## orthorhombic AlGa<sub>2</sub>N<sub>3</sub> (No. 22)
HSE results
energy relative to the C2221 order: 1.509 meV/atom